Calculated properties

ReTe2Cl12 in P-1, -1.2% uniaxial strain along [001] | r2SCAN+rVV10 | longest distance from Re to its first shell of neighbours 2.359 Å | mean transverse strain 0.292 %
HfRe2S3Se2Te in Cm, (001)-plane biaxial strain: -2.4% | r2SCAN+rVV10 | longest distance from Re to its first shell of neighbours 2.674 Å | strain normal to the (001) plane 1.685 %
W4ReMo3Sn4 in Amm2 | r2SCAN | longest distance from Re to its first shell of neighbours 3.182 Å
C6H8N3O5Re in P-1, P = 4 GPa | r2SCAN+D3(BJ) | longest distance from Re to its first shell of neighbours 1.737 Å | change in volume -13.84 %
TiMoReSe6 in Cm, (010)-plane biaxial strain: -3.6% | r2SCAN+rVV10 | longest distance from Re to its first shell of neighbours 2.507 Å | strain normal to the (010) plane 1.616 %
ReWCr10 in P-1, (001)-plane biaxial strain: +1% | r2SCAN | longest distance from Re to its first shell of neighbours 2.922 Å | strain normal to the (001) plane -0.754 %
Re3Ru in Imm2, -3.6% uniaxial strain along [001] | r2SCAN | longest distance from Re to its first shell of neighbours 2.780 Å | mean transverse strain 1.058 %
SnReS4 in C2/m, P = 6 GPa | r2SCAN+rVV10 | longest distance from Re to its first shell of neighbours 2.398 Å | change in volume -14.56 %
Mo3ReS6Te2 in Imm2, -0.75% biaxial strain in the (010) plane | r2SCAN+D3(BJ) | longest distance from Re to its first shell of neighbours 2.405 Å | strain normal to the (010) plane 0.451 %